We ran HSE06 hybrid DFT on In5Al3As4Sb4 (R3m) and found that its calculated smallest direct gap is 0.162 eV.